DFT results

Compound, System, Method, Remark, Result
O vacancy near the interface of orthorhombic Hf0.5Zr0.5O2(100) on amorphous Al2O3, "interface 2, depth 0.1 Å into a-Al2O3, CN(Al) = 2, CN(Hf) = 1, CN(Zr) = 1", DFT-r2SCAN, one site in one model; a metastable level in HSE06; the same calculation in HSE06 missed its lab check, "E(+1/0) − E_v, orthorhombic Hf0.5Zr0.5O2 3.38 eV"
gaseous SiH2INHN(CH3)2, -, ωB97X-D3(BJ), -, total dipole moment 2.92 D